Computed values

With HSE06 + spin-orbit coupling, we obtain for conduction-band electrons in Ga2CaO4 [No. 40] a Seebeck coefficient α for a doping density of 1e+18/cm³ at 900 K of -514 μV/K, a Seebeck coefficient α for a doping density of 1e+19/cm³ at 900 K of -318 μV/K and a Seebeck coefficient α for a doping density of 1e+20/cm³ at 900 K of -140 μV/K.

Calculations on NiGa2CrO6 [C2/c] (at 600 K) with r2SCAN+U yield a median phonon MFP for thermal transport of 53 nm, a median velocity of the phonons responsible for heat conduction of 3.5 km/s and a median lifetime of heat-carrying phonons of 12 ps.

Calculations on MoBiF6 [No. 148] with r2SCAN+U and HSE06 yield a maximum polar-mode LO frequency ω_LO of 567 1/cm.

With r2SCAN + spin-orbit coupling, we obtain for electrons in BaTa2O3(AsO4)2 [R-3m] a highest power factor normalised by the relaxation time at 300 K of 5.3 ×10¹⁰ W/(m K² s), a highest power factor normalised by the relaxation time at 600 K of 16 ×10¹⁰ W/(m K² s) and a highest power factor normalised by the relaxation time at 900 K of 33 ×10¹⁰ W/(m K² s).

With r2SCAN + spin-orbit coupling, we obtain for p-type conduction in V2Ba2O7 [No. 12] a Seebeck coefficient α for a doping density of 1e+18/cm³ at 900 K of 834 μV/K, a Seebeck coefficient α for a doping density of 1e+19/cm³ at 900 K of 635 μV/K, a Seebeck coefficient α for a doping density of 1e+20/cm³ at 900 K of 437 μV/K and a Seebeck coefficient α for a doping density of 1e+21/cm³ at 900 K of 241 μV/K.

Calculations on Sc2TeS2 [No. 71] with HSE06 hybrid DFT yield an optical dielectric constant of 7.83, a refractive index (RI) of 2.80, a birefringence δ of 0.410, an electronic zero-frequency reflectivity R(0) of 0.224 and an α_el of 20.6 Å³ per formula unit.

With HSE06 hybrid DFT, we obtain for Ca2MgB2O6 [No. 12] an optical dielectric constant of 2.94, a refractive index (RI) of 1.72, a birefringence δ of 0.081, an electronic zero-frequency reflectivity R(0) of 0.069 and an α_el of 10.7 Å³ per formula unit.

With r2SCAN + spin-orbit coupling, we obtain for electrons in CdP2 [I4122] (remark: The undoped crystal's own electrons and holes change the coefficient by 10 μV/K or more up to 10¹⁸ per cm³ at 900 K, and the second set's often at heavier doping and lower temperature too. Those values hang on the gap, and on giving electrons and holes the same relaxation time. r2SCAN usually makes a gap too narrow. HSE06 gives these bands a gap of 1.36 eV) a highest power factor normalised by the relaxation time at 300 K of 4.7 ×10¹⁰ W/(m K² s), a highest power factor normalised by the relaxation time at 600 K of 15 ×10¹⁰ W/(m K² s) and a highest power factor normalised by the relaxation time at 900 K of 32 ×10¹⁰ W/(m K² s).